{"compound": "h-MgO", "space_group": "P63/mmc", "system": "(10-10) surface, 12.1 Å film", "experiment": "MgO (Fm-3m): mean surface energy 1 J/m² (298 K, in vacuum)", "method": "rigid-ion Morse (force field)", "specific surface energy [J/m^2]": 1.08}
{"compound": "AlGaP2(11-20) surface", "space_group": "P3m1", "system": "film 9.7 angstroms in thickness", "method": "DFT (LDA)", "remark": "doubtful: it includes the strain energy of another functional's geometry", "specific surface energy [J/m^2]": 0.93}